Simulation summary

GGA-PBEsol predicts that monoclinic Co-Ir-Pt compound CoIr3Pt8 (No. 12) has an average distance d_avg from Ir to the 12 nearest atoms of 2.737 Å and an average distance d_avg from Co to the 12 nearest atoms of 2.718 Å. r²SCAN predicts that orthorhombic Ti-Ir-Rh-Sn compound Ti2IrRh3Sn2 (No. 21) has an average distance d_avg from Ir to the 12 nearest atoms of 2.809 Å.